Task: estimate the r2SCAN+rVV10 result for the reaction Ru(dmbd)(CO)3 → Ru(dmbd)(CO)2* + CO (Ru(dmbd)(CO)3 = tricarbonyl(2,3-dimethylbutadiene)ruthenium) on amorphous TiO2 film surface with an areal OH density of 4.1/nm² (in-plane cell area 1.46 nm²) (remark: one patch of a glass that a learned potential made).
Answer: dTS(Ru–O) of the bond formed in the reaction 2.57 Å, Ru–C separation at the saddle point for the bond that breaks 2.57 Å, lower bound on ν_imag of the transition state 86 cm⁻¹ and ZPE correction to the transition-state energy, relative to the separated reactants -0.03 eV